Computed values

crystal & symmetry & case & functional & transverse speed of sound in a polycrystal [km/s] & elastic Debye temperature [K] & experiment \\
\hline
gallium(III) antimonide & - & lattice fixed to that of InSb & DFT-PBEsol & 2.195 & 218.0 & unstrained GaSb (zincblende, F-43m): Debye temperature = 266 K (300 K) \\
trigonal CdZnO2 & P3m1, trigonal & - & DFT-r2SCAN & 1.993 & 279.4 & - \\
tetragonal tungstia & P4/nmm, tetragonal & - & DFT-r2SCAN & 3.810 & 523.2 & WO3 (phase not stated): Debye temperature = 380 K (1 to 55 K, calorimetric, heat capacity) \\
orthorhombic YScN2 & Imma, orthorhombic & - & PET-OMat-S (machine-learned potential) & 5.034 & 700.3 & - \\
monoclinic elemental silicon & C2/m, monoclinic & - & DFT-PBE & 4.952 & 588.9 & Si (Fd-3m): transverse speed of sound = 5.5 km/s; Si (diamond, Fd-3m): Debye temperature = 625 K (mean value) \\
monoclinic HfWN2 & Cm, monoclinic & - & PET-OMAD-S (machine-learned potential) & 3.361 & 502.2 & - \\
monoclinic Cu2InAlO4 & P2/m, monoclinic & - & DFT-PBE & 3.061 & 444.1 & - \\
orthorhombic ZrW & Cmmm, orthorhombic & - & DFT-PBEsol & 1.964 & 252.0 & - \\